DFT results

crystal; space group; functional; result
NaTl2AgSe2; Ibam, orthorhombic; r2SCAN+rVV10; volume 26 Å³ per atom
LiV2Br8; C2/m, monoclinic; r2SCAN+U+rVV10; energy of formation -1.0 eV per atom
Mg13Ga16; I-43m; r2SCAN; "interband ε2 (3 eV) 11; interband ε2 (5 eV) 1.8"
La3Pd4Ga2; C2/m, monoclinic; r2SCAN; "field gradient Vzz (Ga) 6.28 ×10²¹ V/m²; field gradient's asymmetry (Ga) 0.43; quadrupole coupling size (Ga) 26.0 MHz; highest NQR line (Ga) 13.4 MHz"